Simulation summary

Task: estimate the r2SCAN meta-GGA result for an O atom (bonded to 2 In and 1 Ga; 3.40 Å from the defect) at an O vacancy holding two H (charge +2; as one H on metal and a hydroxyl; the missing O was bonded to 4 In; nearest metals In at 2.1 Å, In at 2.2 Å, In at 2.5 Å, In at 2.6 Å and Ga at 3.6 Å) in amorphous In-Ga mixed oxide with a molar In-to-Ga ratio of 2:1 (remark: not checked against measurements; a learned potential made the glass; without the cell's charged background, about 0.2 eV higher per unit of positive charge; with the core hole its sign may differ).
Answer: initial-state O 1s binding-energy shift (relative to its element's mean in the defect-free film) 0.05 eV and initial-state O 1s binding-energy shift (relative to the same atom without the defect) 0.07 eV